## Sr4ZnCrO4(CO3)2 in #5
r2SCAN+U+rVV10 results
enthalpy of formation: -2.46 eV/atom

## MnRh in #57
GGA-PBE results
enthalpy of formation: -0.11 eV/atom

## Heusler Ni2ZrIn in #225
GGA-PBE results
enthalpy of formation: -0.42 eV/atom

## ReGeAs in #11
r²SCAN results
enthalpy of formation: -0.04 eV/atom

## Mg2Hf3Ta2O13 in #1, ISPIN = 1
GGA-PBE results
enthalpy of formation: -3.06 eV/atom

## KCu2O3 in #141
r²SCAN results
enthalpy of formation: -0.99 eV/atom

## MgNbI6 in #22
r2SCAN+rVV10 results
enthalpy of formation: -0.76 eV/atom

## NaFeTcCl6 in #5
r2SCAN+U results
enthalpy of formation: -1.26 eV/atom

## UCo2Si2 in #139, ISPIN = 1
r²SCAN results
enthalpy of formation: -0.48 eV/atom

## SmPd2Sn in #194
GGA-PBE results
enthalpy of formation: -0.85 eV/atom

## Rb2CuMnCl6 in P4/mbm
r2SCAN+rVV10 results
enthalpy of formation: -1.72 eV/atom

## NaCu3S2 in #164
HSE06 results
enthalpy of formation: -0.54 eV/atom

## manganese(IV) oxyhydroxide in #2
r2SCAN+U results
enthalpy of formation: -1.44 eV/atom

## LiCu3Ti2O6 in C2/m
r²SCAN results
enthalpy of formation: -2.16 eV/atom

## fluorite-type PtGa2
GGA-PBEsol results
enthalpy of formation: -0.58 eV/atom

## YMgGa in #62
GGA-PBE results
enthalpy of formation: -0.48 eV/atom

## potassium hexabromorhenate in #87
r2SCAN+rVV10 results
enthalpy of formation: -1.18 eV/atom
lab value: K2ReBr6 (Fm-3m): formation enthalpy = -1036 kJ/mol (single crystal, 298 K)

## SrCuMn2O6 in #65
r2SCAN+U results
enthalpy of formation: -1.91 eV/atom

## NaHCl2 in #194
rev-vdW-DF2 results
enthalpy of formation: -1.12 eV/atom

## GaIr3Se5 in #4, ISPIN = 1
r2SCAN+rVV10 results
enthalpy of formation: -0.39 eV/atom

## rubidium hexafluorohafnate in #63
r²SCAN results
enthalpy of formation: -3.70 eV/atom

## Sc4ReRu6As6 in #229
r²SCAN results
enthalpy of formation: -0.81 eV/atom

## Ba2GeTe2Se2 in #11
r2SCAN+rVV10 results
enthalpy of formation: -1.45 eV/atom

## SrMgAl in #189
r²SCAN results
enthalpy of formation: -0.13 eV/atom

## Th2RhBi2 in Pn-3m
r2SCAN+D4 results
enthalpy of formation: -0.78 eV/atom

## LaSn in #63
GGA-PBE results
enthalpy of formation: -0.81 eV/atom

## TlLuS2 in #166
r²SCAN results
enthalpy of formation: -1.68 eV/atom

## manganese(IV) selenite in #14
r2SCAN+rVV10 results
enthalpy of formation: -1.24 eV/atom

## Rb10Li4Fe5O20 in #36
r2SCAN+U results
enthalpy of formation: -1.54 eV/atom

## trigonal manganese bismuth selenide
r2SCAN+rVV10 results
enthalpy of formation: -0.56 eV/atom

## CeHf3N5 in #63
GGA-PBE results
enthalpy of formation: -1.65 eV/atom

## L21 Ni2CuSb
r²SCAN results
enthalpy of formation: -0.06 eV/atom